First-principles data

tetragonal Ba2Sr2Cd4Si3Ge [I4mm] / PET-OMAD-S (machine-learned potential) / volume: 26.3 A^3/atom
tetragonal MgYZn2Ga [I-4m2] / SCAN / electronic density of states near the Fermi level (within about 0.2 eV): 0.403 states/eV per atom
LiBaSH [P4/nmm] / MACE-MPA-0 (machine-learned potential) / lowest optical phonon frequency at Γ (imaginary shown as negative): -189.3 cm^-1
CsBH4 [F-43m] / GGA-PBEsol / calculated minimum direct band gap: 5.444 eV